Computed values

a collision-limit estimate on CCSD(T)//PBE0-D3(BJ) run on gas-phase reaction Ir(iPr-amd)(CO)2 → Ir(iPr-amd)(CO) + CO, iPr-amd: N,N'-diisopropylacetamidinato (remark: not checked against measurements) finished: upper limit of log10 k∞ (k∞ in s⁻¹) at 200 °C = -12.0, upper limit of log10 k∞ (k∞ in s⁻¹) at 300 °C = -6.7, upper limit of log10 k∞ (k∞ in s⁻¹) at 400 °C = -3.0
a collision-limit estimate on PBE0-D3(BJ) run on the gas-phase reaction SeMeCl → SeCl + Me (remark: not checked against measurements) finished: upper limit of log10 k∞ (k∞ in s⁻¹) at 200 °C = -11.0, upper limit of log10 k∞ (k∞ in s⁻¹) at 300 °C = -6.1, upper limit of log10 k∞ (k∞ in s⁻¹) at 400 °C = -2.6